r2SCAN+rVV10 predicts that Cd4Se5Sn (No. 139) has a ΔHf of -0.61 eV per atom.

HSE06 predicts that AsO6PtTl (No. 149) has a ΔHf of -0.89 eV per atom.

MACE-MPA-0 (machine-learned potential) gives Ca3PdZn8 (No. 12) a ΔHf of -0.35 eV per atom.

LDA predicts that CInNbV (No. 164) (remark: doubtful: it includes the strain energy of another functional's geometry) has a ΔHf of -0.45 eV per atom.